Simulation summary

compound  space group  system  theory  remark  result
ZnSe (zinc selenide)  -  Zr_Zn  DFT-HSE06  further charges may be stable  full width at half maximum of the emission band at 300 K for hole capture at charge +1 0.33 eV
rhombohedral aluminum fluoride  -  Cu_i  r2SCAN with HSE06 band edges  -  emission linewidth at 300 K for electron capture by the +2 charge state 0.88 eV
sodalite-type Mg4P6N12S  -  S_i  r2SCAN with HSE06 band edges  -  full width at half maximum of the emission band at 300 K for hole capture at charge -1 0.73 eV
ZrSe3  P21/m  Sb on Se's site, site 2e at 0.61 0.25 0.83  r2SCAN+rVV10 with HSE06 band edges  -  full width at half maximum of the emission band at 300 K for hole capture at charge -1 0.23 eV
YVO4 (yttrium orthovanadate)  Cmcm, no. 63  F_O, crystallographic site 8f, atomic coordinates (0, 0.26, 0.06)  r2SCAN with HSE06 band edges  further charges may be stable  full width at half maximum of the emission band at 300 K for hole capture at charge 0 0.74 eV
ordered BaSe0.8S0.2  Immm, no. 71  V_Se, Wyckoff position 4j (0.5, 0, 0.3)  r2SCAN+rVV10 with HSE06 band edges  further charges may be stable  full width at half maximum of the emission band at 300 K for hole capture at charge +1 0.42 eV
Al3DyCl12  P3112, no. 151  Mg_Al, 3b: 0.93, 0.07, 5/6  r2SCAN+rVV10 with HSE06 band edges  further charges may be stable  emission linewidth at 300 K for electron capture by the 0 charge state 0.86 eV
Ga6Ca5O14  Cmc21, no. 36  Mn_Ga, 8b position, fractional coordinates 0.14, 0.15, 0.74  r2SCAN with HSE06 band edges  -  emission linewidth at 300 K for electron capture by the +1 charge state 0.81 eV
RbSbBrF3  P-1  Sn on Sb's site  r2SCAN with HSE06 band edges  -  emission linewidth at 300 K for electron capture by the 0 charge state 0.70 eV
TiMg3BaN4  Cm, no. 8  Al_Ti  r2SCAN with HSE06 band edges  further charges may be stable  emission linewidth at 300 K for electron capture by the 0 charge state 0.42 eV
ZrNBr  R-3m  C on N's site  r2SCAN+rVV10 with HSE06 band edges  further charges may be stable  emission linewidth at 300 K for electron capture by the 0 charge state 0.44 eV
Ba5SrO6  C2/m  O vacancy, site 8j at 0.24 0.34 0.74  r2SCAN with HSE06 band edges  further charges may be stable  full width at half maximum of the emission band at 300 K for hole capture at charge +1 0.49 eV
α-pentalithium aluminate  -  Mg_Al  r2SCAN with HSE06 band edges  further charges may be stable  emission linewidth at 300 K for electron capture by the 0 charge state 0.74 eV
TiSe2O6  P21/c, no. 14  H_i  r2SCAN with HSE06 band edges  -  full width at half maximum of the emission band at 300 K for hole capture at charge 0 0.64 eV
AuAgBa4O6  Cmcm, no. 63  V_Au  r2SCAN with HSE06 band edges  -  emission linewidth at 300 K for electron capture by the -1 charge state 0.37 eV
BaZnF4  Cmc21  Zn on Ba's site  r2SCAN with HSE06 band edges  -  full width at half maximum of the emission band at 300 K for hole capture at charge -2 0.80 eV